formula & symmetry & functional & remark & formation energy [eV per atom] & experimental value \\
\hline
GaAlNSb & R3m & DFT (PBEsol) & - & -0.28 & - \\
SrAuP & P-6m2 & AM05 & - & -0.90 & - \\
YTiWIr2 & I-4m2 & MS-B86bl & - & -0.58 & - \\
CsSnCO$_{3}$F & P-6m2 & r2SCAN meta-GGA & - & -1.82 & - \\
MgSiO$_{3}$ (magnesium metasilicate) & Pm-3m & r2SCAN meta-GGA & - & -2.60 & MgSiO3 (phase not stated): formation enthalpy -370.2 kcal/mol, or -3.211 eV/atom (298 K) \\
MoRu3 & P63/mmc & HSE06 hybrid DFT & - & -0.07 & - \\
LiHfRhSn & F-43m & DFT-LDA & - & -0.78 & - \\
Ba$_{3}$Mg$_{2}$ZnCu$_{6}$ & C2/m & TM & doubtful: it includes the strain energy of another functional's geometry & 0.03 & - \\
MgIn$_{2}$O$_{4}$ (magnesium indium oxide) & R3m & DFT (PBEsol) & - & -1.93 & - \\
TaMoS$_{3}$Te & P3m1 & r²SCAN+D3(BJ) & - & -0.96 & - \\
MgCa$_{2}$Pt$_{2}$ & Immm & r2SCAN meta-GGA & - & -0.94 & - \\
Cu$_{2}$CdSnS$_{2}$Se$_{2}$ & C2 & PET-OMat-S (machine-learned potential) & - & -0.39 & - \\
Au$_{3}$Sn & Pmmn & DFT (PBEsol) & - & -0.08 & - \\
MgTiIrZn & F-43m & DFT (PBEsol) & - & -0.43 & - \\
Mo2IrAl9 & P312 & MS-PBEl & - & -0.30 & - \\
RbKBaSrBr$_{6}$ & R3 & r2SCAN meta-GGA & - & -2.36 & - \\